Simulation summary

Q: What does HISS give for MgCdSn2Bi4 (I-4)?
A: The cell volume per atom is 37.2 Å^3/atom.

Q: What does HSE give for AgZn2InSe4 (I-42m) ((001) plane strained biaxially by -1.5%)?
A: The a-axis length is 5.809 angstrom, the c-axis lattice parameter is 11.98 angstrom, the mass density is 5.497 g/cm3, the mean nearest-neighbour distance is 2.511 angstrom, the shortest bond length from Ag to its first coordination sphere is 2.628 angstrom and the longest Ag–X distance (X = first-shell neighbor) is 2.628 angstrom.

Task: estimate the PET-MAD-S 1.6 (machine-learned potential) result for Ca3SbBr3 (Pm-3m).
Answer: GH 22.05 GPa, Hill Young's modulus EH 53.53 GPa, single-crystal elastic constant C11 76.15 GPa, single-crystal elastic constant C12 8.71 GPa, single-crystal elastic constant C44 16.48 GPa and Poisson's ratio (Hill) 0.214

Q: What does HSE give for TiPt4Al (Cmmm) ((001) plane strained biaxially by +3%)?
A: The calculated band gap Eg is 0.00 eV.